Computed values

Eu₆Mg₇H₂₆ (europium magnesium hydride) (C2/m) by r²SCAN shifted to the HSE06 gap -> refractive index in the long-wavelength limit 2.17, high-frequency dielectric constant 4.70, refractive index at a wavelength of 589 nm 2.51, static electronic birefringence 0.014, birefringence at a wavelength of 589 nm 0.061, photon energy at which the direct absorption coefficient reaches 1 μm⁻¹ 2.22 eV
Li4FeAsO6 (C2) by r²SCAN+U -> minimum arsenic–oxygen bond distance d_min 1.84 angstrom, minimum iron–oxygen bond distance d_min 2.01 angstrom, minimum lithium–oxygen bond distance d_min 2.02 angstrom
HfCoRu₂C (hafnium cobalt ruthenium carbide) (P4/mmm) by r²SCAN -> bare conduction-electron plasma energy Ep 2.90 eV, minimum unscreened ħω_p over polarizations 2.60 eV, lowest plasmon energy 12.79 eV, fraction of incident sunlight absorbed by an opaque specimen 50 %, daylight transmittance of a 10 nm film 21 %, hyperbolic bandwidth 0.00 eV
La2PdZn4Ge3 (P-4m2) by r²SCAN -> mean atoms-in-molecules (AIM) basin volume for La 22.5 Å³, mean atoms-in-molecules (AIM) basin volume for Pd 21.2 Å³, mean atoms-in-molecules (AIM) basin volume for Zn 15.2 Å³, mean atoms-in-molecules (AIM) basin volume for Ge 22.3 Å³
La-Pd-Bi compound LaPd₂Bi (Pmmn) by r²SCAN -> reflectance trough wavelength 440 nm, reflectivity at the dip wavelength 37 %
Rh4Ir3Zn (C2/m) by r²SCAN -> number of 4d electrons per rhodium atom in filled states 8.2, occupied Rh 4d band centre relative to EF -3.16 eV, number of 5d electrons per iridium atom in filled states 7.8, occupied Ir 5d band centre relative to EF -3.68 eV, number of 3d electrons per zinc atom in filled states 10, occupied Zn 3d band centre relative to EF -7.33 eV
Hf-Zn compound HfZn₈ (I4/mmm) by r²SCAN -> hyperbolic bandwidth 0.00 eV, average imaginary part of the interband relative permittivity (800–2500 nm) 45
V-W-Rh compound V₅W₄Rh (P4/mmm) by r²SCAN -> minimum vanadium–tungsten bond distance d_min 2.62 angstrom, minimum vanadium–rhodium bond distance d_min 2.65 angstrom
Zr₅Pb₃S (zirconium lead sulfide) (P6₃/mcm) by r²SCAN -> average imaginary part of the interband relative permittivity (800–2500 nm) 31
TiPd2Cu (P4/mmm) by r²SCAN -> ε2 at 3 eV excluding the intraband (Drude) term 28, ε2 at 5 eV excluding the intraband (Drude) term 7.9
Pd7CuSb2 (I4/mmm) by r²SCAN -> Pd 4d partial density of states at the Fermi level per eV per Pd atom 0.24, Cu 3d partial density of states at the Fermi level per eV per Cu atom 0.25, Sb 5s partial density of states at the Fermi level per eV per Sb atom 0.059, Sb 5p partial density of states at the Fermi level per eV per Sb atom 0.42
SrCu₂Si (strontium copper silicide) (R3̄m) by r²SCAN -> daylight transmittance of a 10 nm film 42 %, hyperbolic bandwidth 0.00 eV, average imaginary part of the interband relative permittivity (800–2500 nm) 14
Ca-Ir-Al compound CaIrAl₂ (Cmcm) by r²SCAN -> bare conduction-electron plasma energy Ep 4.66 eV, minimum unscreened ħω_p over polarizations 2.13 eV, lowest plasmon energy 14.63 eV, localised surface plasmon Q factor (−ε1/ε2) for 633 nm light 0.92, fraction of incident sunlight absorbed by an opaque specimen 41 %, daylight transmittance of a 10 nm film 47 %
BaCu₅GaP₂ (barium copper gallium phosphide) (P4/mmm) by r²SCAN -> computed VBM–CBM gap 0.00 eV
Hf₂TaC₂ (hafnium tantalum carbide) (C2/c) by r²SCAN -> number of 5d electrons per hafnium atom in filled states 2.9, occupied Hf 5d band centre relative to EF -2.99 eV, number of 5d electrons per tantalum atom in filled states 3.7, occupied Ta 5d band centre relative to EF -3.35 eV, number of 2p electrons per carbon atom in filled states 3.3, occupied C 2p band centre relative to EF -3.95 eV
Ra₂NiSb₂ (radium nickel antimonide) (C2/m) by r²SCAN+rVV10 -> ε2 at 3 eV excluding the intraband (Drude) term 7.6, ε2 at 5 eV excluding the intraband (Drude) term 6.5
C₂₃H₂₂BrN₃O₃ (P1) by r²SCAN+rVV10 -> VB1–VB2 splitting 0.31 eV
Y4AsTe2Se (P2/m) by r²SCAN+rVV10 -> ε2 at 3 eV excluding the intraband (Drude) term 4.2, ε2 at 5 eV excluding the intraband (Drude) term 9.2
NbPtB (Cmcm) by r²SCAN -> real dielectric function ε1(633 nm) 7.4, ε2 at 633 nm 23
Pd-Ga-Sn compound Pd₁₄GaSn (P4/mmm) by r²SCAN -> DOS at the Fermi level (SOC included) 0.86 per eV per atom
NaLiIn2I4 (P2/m) by r²SCAN+rVV10 -> effective mass of electrons 0.44 mₑ
TiNiIr (P63/mmc) by r²SCAN (remark: metallic, and in good metals electrons carry most of the heat) -> electronic part of the thermal conductivity at 300 K derived from the electrical resistivity via the W–F law 30 W m-1 K-1, B/G ratio 2.31, longitudinal acoustic velocity 5.62 km s⁻¹, vt 2.94 km s⁻¹, vm 3.29 km s⁻¹, Debye temperature TD 415 K, amorphous limit of the lattice thermal conductivity 1.1 W m-1 K-1
CuSc₅Se₈ (copper scandium selenide) (F4̄3m) by r²SCAN -> B/G ratio 3.00, longitudinal acoustic velocity 4.64 km s⁻¹, vt 2.23 km s⁻¹, vm 2.51 km s⁻¹, Debye temperature TD 258 K, amorphous limit of the lattice thermal conductivity 0.60 W m-1 K-1
Ba-Pt-In compound Ba₅Pt₂In (Immm) by r²SCAN -> mean net atomic charge of Ba from Bader analysis 1.02 e, mean net atomic charge of Pt from Bader analysis -1.72 e, mean net atomic charge of In from Bader analysis -1.64 e
PtIrS₄ (platinum iridium sulfide) (C2/m) by r²SCAN+rVV10 -> optical reflectivity R at 450 nm 42 %, optical reflectivity R at 550 nm 39 %, optical reflectivity R at 633 nm 34 %, optical reflectivity R at 650 nm 34 %
Na3MnIn3Br8 (R-3m) by r²SCAN+U+rVV10 -> average spin moment ms per Mn site including the moments it induces 5 Bohr magnetons
Mn-Al compound Mn₃Al (Fm3̄m) by r²SCAN -> color coordinate L* 66, redness (a*) 5, b* -8, CIELAB chroma C* 9
LaPd2InGa2 (P-3m1) by r²SCAN -> ε2 at 3 eV excluding the intraband (Drude) term 9.5, ε2 at 5 eV excluding the intraband (Drude) term 7.7
LiTlNbF₆ (lithium thallium niobium fluoride) (P3̄1c) by r²SCAN -> volume per atom 16.8 Å³ per atom
Ba-Pt-In compound Ba₂PtIn (Cm) by r²SCAN+rVV10 -> electric field gradient Vzz at In 14.8 ×10²¹ V/m², η of the EFG at In 0.94, In quadrupolar coupling constant CQ (absolute value) 276 MHz, In NQR frequency ν_NQR (highest line) 42.6 MHz
ZrTi₂CuN (zirconium titanium copper nitride) (P4/mmm) by r²SCAN -> worst-axis resistivity scaling figure of merit ρ0 × λ 21.9 ×10⁻¹⁶ Ω m²
K₄CaPu₃O₁₂ (potassium calcium plutonium oxide) (Im3̄m) by r²SCAN -> ΔEf -2.66 eV atom⁻¹